Simulation summary

MACE-MPA-0+D3(BJ) (machine-learned potential) predicts that ordered AlP0.5Sb0.5 (R3m) has a ΔHf of -0.26 eV atom⁻¹.

HSE06 gives AlRhPdTa (I4/mmm) a longitudinal sound speed in the polycrystalline material of 5.587 km/s, a transverse acoustic velocity vT in polycrystalline form of 3.076 km/s and a Debye temperature from elastic constants of 417.9 K.

LDA predicts that SeO2 (P42/mbc) (+1.5% shear strain between [110] and [001]) has a theoretical band gap Eg of 3.45 eV.

SCAN+rVV10 predicts that LiKCsP (R3m) (remark: doubtful: it relaxed to a cell whose proportions differ from the given one's by over 8%) has a ΔHf of -0.42 eV atom⁻¹.

HSE06 gives AlZnAu2Mg (P3m1) a lowest optical-branch frequency at the BZ center (negative for an imaginary mode) of 71.66 cm^-1.

r2SCAN gives In2BAlSb4 (Pm) a lowest optical-branch frequency at the BZ center (negative for an imaginary mode) of 26.46 cm^-1.

r2SCAN predicts that SnGe3C2 (P3m1) (-0.8% biaxial strain in the (0001) plane) has a cell length a of 3.581 Å, a c-axis lattice parameter of 9.058 Å, a crystal density of 5.955 g/cm3, an average nearest-neighbor distance of 2.045 Å, a minimum first-shell coordination distance d_min of Sn of 2.203 Å and a d_max from Sn to its first coordination shell of 2.203 Å.

PBEsol gives IrAg2Sc3 (P-3m1) a volume per atom of 18.1 Å3/atom.